The reaction MoCp2H2 → C10H11Mo* + H* (by C-H scission, with the H going to the surface's N; MoCp2H2 = bis(cyclopentadienyl)dihydridomolybdenum) on bare TiN(100) (1.16 nm² cell) was studied in r²SCAN+rVV10, where its length of the H-N bond created by the reaction, measured in the product equals 1.04 angstrom.

Within r²SCAN+rVV10, the reaction PH2(tBu) → C4H10P* + H* (by P-H scission, with the H going to the surface's N, opening one of the surface's Si-N bonds; PH2(tBu) = (tert-butyl)phosphine) on amorphous Si3N4 with 4.3 NH2 and 4.3 NH per nm² (1.16 nm² cell) (remark: its edge-sharing tetrahedra may be unusually reactive; one patch of a glass that a learned potential made; the slab has a lower form) is found to have a length of the H-N bond created by the reaction, measured in the product of 1.01 angstrom and a length of the P-Si bond created by the reaction, measured in the product of 2.33 angstrom.